Calculated properties

[DFT-r2SCAN] Mn3Ni3GeP2 (space group P-6) (remark: doubtful: it includes the strain energy of another functional's geometry): formation energy = -0.5 eV/atom
[PBE+U] La2CoGaO6 (space group No. 148): formation energy = -2.8 eV/atom
[DFT-PBE] TaV2MoO6 (space group No. 146): formation energy = -2.1 eV/atom
[DFT-PBE] La2YScO6 (space group P3m1): formation energy = -3.4 eV/atom
[DFT (LDA)] PbTe, sheet: formation energy = -0.2 eV/atom
[SevenNet-0 (machine-learned potential)] AuAlBr4 (space group No. 166) (remark: doubtful: it includes the strain energy of another functional's geometry): formation energy = -0.4 eV/atom
[DFT-r2SCAN] TiZrSi2O8 (space group No. 119) (remark: doubtful: it includes the strain energy of another functional's geometry): formation energy = -3.3 eV/atom
[DFT-PBEsol] Cd3MgSn2O8 (space group No. 6): formation energy = -1.6 eV/atom
[optB88-vdW] Hg6SSe5 (space group R3): formation energy = -0.3 eV/atom
[SevenNet-0 (machine-learned potential)] Ru4GeSi3 (space group R3): formation energy = -0.6 eV/atom
[PET-OMAD-S (machine-learned potential)] MgGePBi (space group R3m): formation energy = 0.0 eV/atom
[MACE-MPA-0 (machine-learned potential)] TaSiCSn (space group No. 156): formation energy = 0.5 eV/atom
[DFT-r2SCAN] WAl5 (space group No. 182): formation energy = -0.2 eV/atom
[DFT-PBE] Hf2ZrSiO8 (space group No. 38): formation energy = -3.1 eV/atom
[MACE-MPA-0+D3(BJ) (machine-learned potential)] GaAl6P7 (space group No. 160): formation energy = -0.6 eV/atom
[SevenNet-0 (machine-learned potential)] Ba2Au3Sb3O8 (space group No. 155): formation energy = -1.1 eV/atom
[optB88-vdW] Rb3Cl2Br (space group No. 164): formation energy = -2.2 eV/atom
[DFT-PBEsol] ZnMnSeTe (space group No. 166), in the ferromagnetic phase (remark: doubtful): formation energy = -0.2 eV/atom
[optB88-vdW] Tl2Ga2SSe3 (space group No. 156) (remark: doubtful: it includes the strain energy of another functional's geometry): formation energy = -0.3 eV/atom
[PBE+D3(BJ)] PbSiP2 (space group No. 160): formation energy = 0.1 eV/atom
[SevenNet-0 (machine-learned potential)] Lu2Zr3Al3 (space group Amm2) (remark: doubtful: it relaxed to a cell whose proportions differ from the given one's by over 8%): formation energy = -0.2 eV/atom
[PET-MAD-S 1.6 (machine-learned potential)] Ga4AlPSb4 (space group No. 8): formation energy = -0.3 eV/atom
[DFT (LDA)] TaNbSe2Te2 (space group No. 187) (remark: doubtful: it includes the strain energy of another functional's geometry): formation energy = -0.6 eV/atom
[MACE-MPA-0+D3(BJ) (machine-learned potential)] BeCd4Zn3Se8 (space group Pm): formation energy = -0.6 eV/atom